DFT results

rev-vdW-DF2 predicts that a 2D sheet of SnSO₄ (space group Pnma) (1 layer) has an ionization energy of 8.36 eV.
HSEsol gives the HfGeO₄ (001) surface (space group P2/c) (4.9 Å film) an ionization energy of 6.95 eV.